Simulation summary

bilayer of α-In2Se3-type In2S3 (fourfold side down) on α-In2Se3-type In2S3 (fourfold side up) midway between AcBbA BcCaB and AcBbA CaAbC stacking, under a vertical pressure of 4 GPa, sites lettered from the bottom, anions in capitals / HSE06-D3(BJ) on r2SCAN+rVV10 geometries (remark: not checked against measurements; a layer's own planes slip at some shifts, so it may keep its form only by symmetry; sensitive to the layer spacing, which this method didn't relax) / energy (enthalpy) relative to AcBbA BcCaB stacking: 70.23 meV per unit cell